At the r2SCAN meta-GGA level, InGa2Al3As6 (P3m1, trigonal) shows an atomic volume of 23.7 Å³ per atom.

According to r2SCAN meta-GGA, LaTa2Si2 (I4/mmm) has an enthalpy of formation of -0.64 eV atom⁻¹.